Computed values

Ba3In2O5Cl2 (space group I4/mmm, no. 139); r2SCAN meta-GGA; B0 73 GPa
cubic hafnium nitride (100) on a cubic ScPtSb(100) substrate; r2SCAN+rVV10 (remark: this method failed a lab check: work of separation); interface separation energy 2.04 J m⁻²
tetragonal magnesium fluoride (101) on top of γ-Ca2GeO4(100); r2SCAN+rVV10 with HSE06 band edges; VBM of the film relative to the substrate -2.91 eV; CBM of the film relative to the substrate 1.27 eV
bilayer with tungsten ditelluride on top of gallium germanium telluride; r2SCAN+rVV10 with HSE06 band edges (remark: this method failed a lab check: barrier for holes); VBM of the bottom layer relative to the top layer -0.603 eV
amorphous Zn0.6B0.4O1.2 on GaN; dielectric-dependent PBE0 (remark: a learned potential made the glass); theoretical band gap of the dielectric 5.81 eV
cubic beryllium selenide (111)A on top of rhombohedral yttrium oxyfluoride (0001); r2SCAN+rVV10 with HSE06 band edges; VBM of the film relative to the substrate 3.11 eV; CBM of the film relative to the substrate -0.217 eV
a-Hf0.6Si0.4O2/gallium nitride heterojunction; r2SCAN with hybrid band edges (remark: a learned potential made the glass); valence-edge offset (hole barrier) 1.31 eV
tetragonal barium peroxide (001) on top of trigonal Ag2BaS2(0001), lattice match 3; r2SCAN+rVV10 with HSE06 band edges; VBM of the film relative to the substrate -0.611 eV; CBM of the film relative to the substrate 1.26 eV